compound	space group	theory	result
CuSeO₄	Pnma	r²SCAN	mean Bader charge (Cu) 1.34 e; mean Bader charge (Se) 2.97 e; mean Bader charge (O) -1.08 e
Y2NiGe2	C2/m	r²SCAN	mean Bader charge (Y) 1.59 e; mean Bader charge (Ni) -0.68 e; mean Bader charge (Ge) -1.25 e
La₂Ag₅Ga₃	Ibam	r²SCAN	mean Bader charge (La) 1.59 e; mean Bader charge (Ag) -0.56 e; mean Bader charge (Ga) -0.12 e
Nb₂CrMn₅B₂	P4/mbm	r²SCAN	mean Bader charge (Nb) 1.06 e; mean Bader charge (Cr) 0.21 e; mean Bader charge (Mn) -0.01 e; mean Bader charge (B) -1.15 e